Computed values

- In3Al3PAs5 (P1), neutral In vacancy (site 3 of 3), 36-atom cell: hybrid DFT (HSE06) computed widest gap near the Fermi level 1.237 eV, computed gap between filled and empty levels 0.000 eV
- (100)-oriented KLiZnTe2 surface (C2/m), film 12.0 angstroms in thickness: DFT (LDA) electron affinity 2.6 eV
- (001)-oriented Na3BrI2 surface (Immm), film 13.3 angstroms in thickness: TASK ionization potential 6.1 eV
- BaRh3Zn2 (P6/mmm): DFT (r2SCAN) volume 18 Å³ per atom
- pyrite-type SnO2 (Pa-3), Zn substituting for Sn, 1 in 16: DFT (PBEsol) net spin moment of the cell 2 μB, largest spin moment on one atom 0.163 μB
- BaIr4In6 (I-42m): DFT (PBEsol) volume 22 Å³ per atom
- Rb2OsO2F4 (C2/m): SevenNet-0 (machine-learned potential) elastic Debye temperature 184.7 K
- Y2Cu2Ga (C2/c): r2SCAN+SOC density of states within about 0.2 eV of the Fermi level 0.561 states/eV per atom
- (11-20)-oriented Ge2Te3 surface (R-3m), film 4.1 angstroms in thickness: mBEEF computed band gap 0.0 eV
- tetragonal SrHfO3 (I4/mcm), point defect In_{Sr}, on 1 of 8 sublattice sites: DFT (r2SCAN) net spin moment of the cell 1 μB, largest spin moment on one atom 0.316 μB
- ordered YSc2.5Al0.5N4 (C2/m), point defect O_{N} (next to 4 Sc and 2 Y), on 1 of 16 sublattice sites: MACE-MPA-0 (machine-learned potential) substitution energy -3.6 eV
- In3Al2P4As (C2), (100) surface, 9.1 Å film: mTASK electron affinity 3.3 eV
- EuTa2O6 (P4/mmm), neutral Li interstitial, 36-atom cell, from the pure elements: DFT (PBEsol) formation energy -0.6 eV
- MnNi2Zn (Fm-3m), neutral Ni vacancy, 32-atom cell: SOGGA density of states within about 0.4 eV of the Fermi level 0.583 states/eV per atom, spin polarisation near the Fermi level -17.48 %, net spin moment of the cell 34.11 μB, largest spin moment on one atom 3.462 μB
- Ta2Co2AlSb (I-42d), neutral point defect Vac_{Al}, 24-site supercell, all Δμ = 0 relative to the elemental phases: DFT (r2SCAN) formation energy 5.3 eV
- InGa4P3NSb (Cm): DFT (r2SCAN) volume 21 Å³ per atom
- Mn2SSe2 (R-3m), 2D form, 1-layer-thick film: HSEsol (remark: doubtful: this k-mesh is coarse for a metal) work function 5.9 eV
- RhAg3Zn4 (P4/mmm), neutral Zn-on-Ag antisite (14-fold site), 32-atom cell: WC density of states within about 0.4 eV of the Fermi level 0.263 states/eV per atom
- MgAg5Zn2 (I4/mcm), neutral point defect Vac_{Zn}, 32-site supercell, all Δμ = 0 relative to the elemental phases: r2SCAN+SOC (remark: doubtful: it includes the strain energy of another functional's geometry) formation energy 0.4 eV
- (11-20)-oriented LiNbO3-type LiReO3 surface, film 5.1 angstroms in thickness: AM05 work function 3.7 eV
- (010)-oriented MgBi2O4 surface (C2/m), film 6.7 angstroms in thickness: PBEsol+D3(BJ) electron affinity 3.1 eV
- La6IrRhO14 (C2/m): DFT (r2SCAN) (remark: doubtful) bulk modulus 124 GPa
- Al2Ti2GeO9 (C2/m), neutral point defect Li_{i}, 56-atom supercell: hybrid DFT (HSE06) computed widest gap near the Fermi level 2.582 eV, computed gap between filled and empty levels 1.551 eV, net spin moment of the cell 1 μB, largest spin moment on one atom 0.366 μB
- Ge3Si3N8 (Cc): DFT (PBEsol) mean electron effective mass 0.38 electron masses